{"compound": "h-BN", "space_group": "P63/mmc", "system": "Be on B's site next to C on N's site, at the measured lattice, charge +1, spin 1/2, about Cs symmetry, nucleus: Be with 3 N at 1.67 to 1.88 Å and 1 C at 1.75 Å, part of the defect, 1.67 Å from the atom with the most spin", "method": "DD-PBE0 on HSE06 geometries", "isotropic ⁹Be hyperfine coupling a [MHz]": 4.21, "axial ⁹Be hyperfine coupling b (A∥ = a + 2b) [MHz]": 0.47, "quadrupole coupling eQVzz/h of ⁹Be [MHz]": 0.37, "net spin on the atom (in its Voronoi cell) [electrons]": 0.017}
{"compound": "wurtzite AlN", "space_group": "P6₃mc, hexagonal", "system": "Be_{Al}–Mg_{Al}, charge -1, spin 1/2, about Cs symmetry, nucleus: Be with 4 N at 1.79 to 1.85 Å, part of the defect, 1.83 Å from the atom with the most spin", "method": "DD-PBE0 on HSE06 geometries", "isotropic ⁹Be hyperfine coupling a [MHz]": 4.51, "axial ⁹Be hyperfine coupling b (A∥ = a + 2b) [MHz]": -0.89, "quadrupole coupling eQVzz/h of ⁹Be [MHz]": 0.45, "net spin on the atom (in its Voronoi cell) [electrons]": -0.005}